Calculated properties

crystal; symmetry; system; method; E_strained − E_unstrained [meV per atom]; average in-plane stress (tensile positive) [GPa]
orthorhombic ordered Pb3SnSe1.5Te2.5; Amm2; +1% equibiaxial strain in (001); PET-OMat-S (machine-learned potential); 2.146; 0.981